Computed values

Calculations on NbGaSi (space group Cmcm, #63) (face: (0 1 0)) with r²SCAN+rVV10 yield a γ_(010) for the most stable termination of 1.88 J/m2. Calculations on NbMnB3 (space group Cmcm, #63) (face: (0 1 0)) with r2SCAN yield a γ_(010) for the most stable termination of 2.11 J/m2 and a work function Φ of the (010) surface (lowest-energy termination) of 3.49 eV.